Within r²SCAN+rVV10, the reaction Si-Si + H2O → Si-OH + H-Si of one molecule with one Si-Si bond in amorphous hydrogenated silicon-rich nitride (SiN:H) with 13 atomic percent hydrogen (simulation cell Si52N56H16) (one typical bond, r = 2.34 Å, attacked Si with CN_N = 3 and CN_Si = 1, leaving Si with CN_N = 2 and CN_Si = 2, leaving-atom angles to the bond 98°/118°/121°) (remark: this method missed its lab check on reaction energies; the glass is a bond-switching model) is found to have a ΔEr with respect to the isolated gas molecule and the empty glass host (exothermic if < 0) of 0.17 eV.